Simulation summary

Compound; System; Functional; Remark; Imaginary wavenumber of N with the host held fixed, lowest of its three modes [cm⁻¹]; Middle of the three N normal-mode frequencies in a rigid host [cm⁻¹]; Highest of the three local vibrational mode (LVM) frequencies of N in the frozen host [cm⁻¹]
single N atom inserted into amorphous TaC; in one cell, at the highest saddle of the easiest endless path, with nearby atoms C 1.46, Ta 1.93, Ta 1.96, Ta 2.46 Å away; r2SCAN; a learned potential made the glass; 40; 564; 944